Computed values

Cu2Pt3(110) slab (P4/m, #83), t_film = 8.6 Å by rev-vdW-DF2 (remark: doubtful: it includes the strain energy of another functional's geometry) -> surface energy 2.23 J/m²
Al6As6GaSb (Cm, #8), Va_As^0 center (site 3 of 6), 42-atom supercell, referenced to the pure elements by PET-OMat-S+D3(BJ) (machine-learned potential) -> formation energy 3.76 eV
ordered Cd0.75Hg0.25Se(110) slab (Pmn21, #31), t_film = 11.3 Å by LDA -> electron affinity 4.92 eV
Ru6TaTi (P4/mmm, #123) by r²SCAN -> density of states within about 0.4 eV of the Fermi level 1.097 states/eV per atom
Fe4NiPd4(110) slab (I4/mmm, #139), t_film = 11.4 Å by HSE -> calculated band gap 0.00 eV
HfTe6VZr (R3, #146) by r²SCAN+D3(BJ) -> formation energy -0.81 eV per atom
Ruddlesden-Popper Ba2O4Zr (I4/mmm, #139), Zn_Zr center, 1 out of 5 by GGA-PBEsol -> net spin moment of the cell 2 μB, largest spin moment on one atom 0.319 μB
Sb3Se4 (R-3m, #166), two-dimensional structure, 1 ML by MS0 -> density of states within about 0.2 eV of the Fermi level 0.371 states/eV per atom
Ca2Ge4NbPt3 (C222, #21), Al_Ge center (site 3 of 3), 1 out of 12 by r²SCAN -> lattice constant a 5.914 Å, lattice constant b 5.921 Å, lattice constant c 10.96 Å, mean distance from the doped site to its 5 nearest neighbours 2.601 Å, change in volume per atom 0.257 %
MgHfAs2 (R3m), Se substituting for As (site 1 of 2), 1 in 32 by r²SCAN+D3(BJ) -> substitution energy -0.83 eV
Ba2SrS3 (P-3m1), (10-10) surface, 7.6 Å film by HSEsol -> electron affinity 2.38 eV
Ba6RhSb2 (P31m, #157), N_i^0 center, 27-atom supercell by HSE -> density of states within about 0.4 eV of the Fermi level 0.636 states/eV per atom
Mg3IrCu (Cmcm), (001) surface, 8.9 Å film by r²SCAN -> density of states within about 0.2 eV of the Fermi level 0.429 states/eV per atom
KAgReBr5Cl (P1) by r²SCAN (remark: doubtful) -> electron effective mass 1.56 electron masses
D022 niobium trialuminide(100) slab, t_film = 5.7 Å by HSE (remark: doubtful: it includes the strain energy of another functional's geometry) -> surface energy 2.21 J/m²
Cu2Ge3O8 (C2/m), (100) surface, 14.4 Å film by mBEEF (remark: not the ground state) -> largest spin moment on one atom 0.708 μB
Al3Ru2 (I4/mmm, #139), Pb_Ru center, 1 out of 18 by r²SCAN -> lattice constant a 3.099 Å, lattice constant c 14.41 Å, mean distance from the doped site to its 14 nearest neighbours 2.907 Å, change in volume per atom 2.340 %
AgGaMg2Se4 (I-42m, #121) by r²SCAN -> volume 25.5 Å³ per atom
S3Se5TaW3 (Cm, #8), Ta_W^0 center (next to 1 S and 5 Se), 24-atom supercell, referenced to the pure elements by r²SCAN+rVV10 -> formation energy -0.76 eV
CrNbCN (R3m) by r²SCAN -> volume 10.1 Å³ per atom
GaNiPtSc(10-10) slab (P63mc, #186), t_film = 10.8 Å by optPBE-vdW -> density of states within about 0.2 eV of the Fermi level 0.562 states/eV per atom
ReSiSr (P4/nmm, #129) by r²SCAN -> volume 24.4 Å³ per atom
VCoGe (F-43m) by GGA-PBEsol -> highest zone-centre vibration of the computed cell 315.2 cm⁻¹
Ag2GeS2Se(110) slab (Cmc21, #36), t_film = 12.0 Å by HSE -> ionization energy 6.35 eV